DFT results

formula; space group; system; method; ¹⁴N isotropic hyperfine coupling constant [MHz]; b(¹⁴N) in A∥ = a + 2b [MHz]; CQ(¹⁴N) [MHz]; integrated spin magnetization in the atom's Voronoi volume [electrons]
β-silicon nitride; P63/m, #176; zinc substituting for silicon (Zn_{Si}), charge -1, spin 1/2, about Cs symmetry, nucleus: N with 3 Si at 1.73 to 1.77 Å, 2.85 Å from the atom with the most spin, mean of 2 alike; DD-PBE0 on HSE06 geometries; 4.93; 4.10; -1.66; 0.070